DFT results

We ran transition-state theory on rev-vdW-DF2//r²SCAN+rVV10 on tetrakis(dimethylamido)hafnium adsorbed on a full inhibitor layer of imidazole (bound by imidazole + OH* → C3H3N2* + H2O; 3.3 per nm²), less one molecule per cell, on amorphous HfO2 surface bearing 6.7 OH groups per nm² (1.19 nm² cell) (remark: not checked against measurements; a better pose may have been missed; one patch of a glass that a learned potential made; with estimated vibrations) and found that its Arrhenius activation energy of molecular desorption (250 °C) is 0.94 eV, its log10 of the rate constant of molecular desorption in s⁻¹ (150 °C) is 7.9, its log10 of the rate constant of molecular desorption in s⁻¹ (250 °C) is 10.0 and its log10 of the rate constant of molecular desorption in s⁻¹ (350 °C) is 11.5.
When bis(hexafluoroacetylacetonato)copper adsorbed on a full inhibitor layer of (dimethylamino)trimethylsilane (bound by SiMe3(NMe2) + H* → SiC3H9* + C2H7N; 2.8 per nm²), less one molecule per cell, on amorphous SiO2 surface bearing 4.1 OH groups per nm² (1.45 nm² cell) is calculated with transition-state theory on r²SCAN+rVV10 (remark: not checked against measurements; one patch of a glass that a learned potential made; the slab has a lower form; with estimated vibrations), the Arrhenius activation energy of molecular desorption (250 °C) is 0.89 eV, the log10 of the prefactor of molecular desorption in s⁻¹ (250 °C) is 18.5, the log10 of the rate constant of molecular desorption in s⁻¹ (150 °C) is 7.8, the log10 of the rate constant of molecular desorption in s⁻¹ (250 °C) is 9.9 and the log10 of the rate constant of molecular desorption in s⁻¹ (350 °C) is 11.3.
We ran transition-state theory on optB88-vdW//r²SCAN+rVV10 on Hf(NO3)4 adsorbed on a full inhibitor layer of butanethiol (bound by BuSH → C4H9S* + ½ H2; 6.1 per nm²) on bare W(110) (1.48 nm² cell) (remark: not checked against measurements; the adsorbed precursor is ionized, so this holds only at about one per cell; with estimated vibrations) and found that its Arrhenius activation energy of molecular desorption (250 °C) is 0.93 eV, its log10 of the rate constant of molecular desorption in s⁻¹ (150 °C) is 6.5, its log10 of the rate constant of molecular desorption in s⁻¹ (250 °C) is 8.7 and its log10 of the rate constant of molecular desorption in s⁻¹ (350 °C) is 10.1.
When Mo(CO)6 adsorbed on a full inhibitor layer of 1,2,4-triazole (bound by triazole → C2H2N3* + ½ H2; 5.6 per nm²) on TiN (100), bare (1.78 nm² cell) is calculated with transition-state theory on optB88-vdW//r²SCAN+rVV10 (remark: not checked against measurements; with estimated vibrations), the Arrhenius activation energy of molecular desorption (250 °C) is 0.63 eV, the log10 of the rate constant of molecular desorption in s⁻¹ (150 °C) is 8.9, the log10 of the rate constant of molecular desorption in s⁻¹ (250 °C) is 10.4 and the log10 of the rate constant of molecular desorption in s⁻¹ (350 °C) is 11.3.